{"formula": "Hf2Rh3Pt3", "sg": "No. 47", "xc": "r2SCAN", "colour CIELAB (L*)": 75, "colour CIELAB (a*)": 3, "colour CIELAB (b*)": -8, "colour CIELAB (C*)": 9}
{"formula": "HgAs2", "sg": "No. 12", "xc": "r²SCAN+rVV10", "remark": "elastically unstable", "elastic constant (C11) [GPa]": 100, "elastic constant (C12) [GPa]": 17.5, "elastic constant (C13) [GPa]": 18.4, "elastic constant (C22) [GPa]": 97.8, "elastic constant (C23) [GPa]": 3.2, "elastic constant (C33) [GPa]": 41.1}
{"formula": "hexagonal CoSe", "xc": "r2SCAN", "width of hyperbolic range [eV]": 0.00, "mean interband ε2 from 800 to 2500 nm": 17}
{"formula": "SrFe2O4", "sg": "No. 14", "xc": "r²SCAN+U", "hole mass (at 6° from the normal to the ab plane) [m_e]": 8.6, "hole mass (at 6° from a) [m_e]": 14, "hole mass (along b) [m_e]": 18}